Simulation summary

We ran r2SCAN+rVV10 on Ba4TiSb4 [P4_2/nmc, no. 137] and found that its magnitude of the Ti quadrupole coupling constant is 7.12 MHz, its highest ν_NQR(Ti) is 1.53 MHz, its electric field gradient (EFG) V_zz at antimony nuclei is -5.19 ×10²¹ V/m², its asymmetry parameter of the electric field gradient at Sb is 0.83, its magnitude of the Sb quadrupole coupling constant is 68.1 MHz and its highest ν_NQR(Sb) is 18.5 MHz.

We ran DFT-r2SCAN on Ta2C [Pnma, no. 62] and found that its D(E_F) is 0.18 per eV per atom.

When NaAlF4 [Cmcm, no. 63] is calculated with DFT-r2SCAN, the modulus of rigidity is 44.7 GPa, the elastic modulus (E) is 112 GPa, the ν is 0.25, the theoretical density is 2.95 g/cc, the B is 70.8 GPa and the universal anisotropy index A^U is 0.62.

We ran r2SCAN+rVV10 on C10H24Cl3CuN [P-1, no. 2] and found that its electron DOS effective mass is 11 m_e, its effective conduction band density of states (300 K) is 8.8e+20 per cm³, its CB1–CB2 separation within the CBM spin channel is 0.12 eV, its energy separation to the opposite-spin conduction band minimum is 4.04 eV, its m*_DOS,h is 8.6 m_e and its 300 K effective density of valence-band states N_V is 6.4e+20 per cm³.

We ran DFT-r2SCAN on Zr2Mn3Fe [C2, no. 5] and found that its D(E_F) is 0.98 per eV per atom.

We ran r2SCAN+U on CrW2O6 [P3, no. 143] and found that its modulus of rigidity is 107 GPa, its elastic modulus (E) is 279 GPa, its ν is 0.31, its theoretical density is 8.74 g/cc, its B is 241 GPa and its universal anisotropy index A^U is 0.74.

We ran r2SCAN+rVV10 on RbTeS3 [P-1, no. 2] and found that its distance to the convex hull is 6 meV atom⁻¹, its E_coh per atom is 3.04 eV per atom, its theoretical density is 3.52 g/cc and its formation energy E_f calculated with spin–orbit coupling (SOC) is -0.517 eV per atom.

When Ni3Se4 [P-1, no. 2] is calculated with DFT-r2SCAN, the number of electrons in occupied 3d states per Ni atom is 8.6, the occupied Ni 3d band center relative to the Fermi level is -2.52 eV, the number of electrons in occupied 4p states per Se atom is 4.5 and the occupied Se 4p band center relative to the Fermi level is -3.92 eV.

We ran DFT-r2SCAN on LaIrZn [Pnma, no. 62] and found that its DOS at the Fermi level (SOC included) is 0.50 per eV per atom and its E_coh (SOC) is 4.56 eV per atom.

We ran DFT-HSE06 on CsNa2Pu2Br7 [I4/mmm, no. 139] and found that its calculated VBM–CBM gap is 1.01 eV.

We ran DFT-r2SCAN on SrCdAs2O7 [P-1] and found that its distance to the convex hull is 0.0 meV atom⁻¹, its E_coh per atom is 4.46 eV per atom and its theoretical density is 5.09 g/cc.

When C17H15ClO3S [P-1, no. 2] is calculated with r2SCAN+rVV10, the m_e* is 6.40 m_e.

We ran DFT-r2SCAN on Fe2RhPd9 [P4/mmm] and found that its formation energy is -0.08 eV per atom.

We ran r2SCAN + spin-orbit coupling on MoFeNi2 [I4/mmm, no. 139] and found that its magnetocrystalline anisotropy K is 1.50 MJ/m³, its E_MAE is 0.45 meV per magnetic atom, its magnetic anisotropy field H_K is 8.8 T, its magnetic hardness parameter is 3.21, its theoretical maximum energy product is 36 kJ/m³ and its total spin magnetisation (μ₀M_spin) is 0.43 T.

When Cs2Rb3KH6 [C2/m, no. 12] is calculated with r2SCAN+rVV10, the m_e* is 0.56 m_e.

When C7H8BrNO [P-1, no. 2] is calculated with r2SCAN+rVV10, the electron DOS effective mass is 2.9 m_e, the effective conduction band density of states (300 K) is 1.3e+20 per cm³, the ΔE to next CB is 0.05 eV, the m_h* is 19 m_e, the m*_DOS,h is 11 m_e and the 300 K effective density of valence-band states N_V is 8.9e+20 per cm³.

When CaUF6 [Fm-3m, no. 225] is calculated with r2SCAN+U, the calculated direct gap E_g^dir is 2.21 eV and the calculated band gap including spin-orbit coupling is 1.95 eV.

We ran r2SCAN+rVV10 on C5H11N13O7 [P-1] and found that its ⟨q_Bader⟩(C) is 1.49 e, its ⟨q_Bader⟩(H) is 0.55 e, its ⟨q_Bader⟩(O) is -0.67 e and its ⟨q_Bader⟩(N) is -0.67 e.

We ran r2SCAN+U on Ni3O2(BO3) [Pbam, no. 55] and found that its ω_p is 0.79 eV, its rms Fermi velocity ⟨v_F²⟩^(1/2) is 1.26 ×10⁵ m/s, its resistivity–mean free path product (ρλ) is 107 ×10⁻¹⁶ Ω m², its min. plasma freq. is 0.51 eV, its maximum Drude plasma frequency is 0.92 eV and its ρ_0λ along the best axis is 83.1 ×10⁻¹⁶ Ω m².

We ran DFT-r2SCAN on Ta5Co [Cmmm] and found that its DOS at the Fermi level (SOC included) is 0.91 per eV per atom and its E_coh (SOC) is 7.03 eV per atom.

When PrRhO3 [Pnma] is calculated with DFT-r2SCAN, the 44 component of the elastic stiffness tensor in Voigt notation is 48.5 GPa, the 55 component of the elastic stiffness tensor in Voigt notation is 115 GPa and the 66 component of the elastic stiffness tensor in Voigt notation is 78.1 GPa.

We ran DFT-r2SCAN on La5Tl3 [I4/mcm, no. 140] and found that its calculated band gap including spin-orbit coupling is 0.00 eV.

When C14H24N6Rb2 [P-1, no. 2] is calculated with r2SCAN+rVV10 shifted to the HSE06 gap, the refractive index in the long-wavelength limit is 1.94, the high-frequency dielectric constant ε_∞ is 3.77, the real refractive index (589 nm) is 1.96, the zero-frequency electronic birefringence Δn(0) is 0.673, the 589 nm birefringence is 0.728 and the optical absorption edge at 1 μm⁻¹ (direct transitions only) is 1.37 eV.

We ran DFT-r2SCAN on CeU2S5 [Pna2_1, no. 33] and found that its number of electrons in occupied 5d states per Ce atom is 1.7, its number of electrons in occupied 4f states per Ce atom is 1.2, its centre of gravity of the occupied Ce 4f states with respect to the top of the valence band is -0.50 eV, its number of electrons in occupied 6d states per U atom is 2.2, its number of electrons in occupied 5f states per U atom is 3.0 and its centre of gravity of the occupied U 5f states with respect to the top of the valence band is -0.76 eV.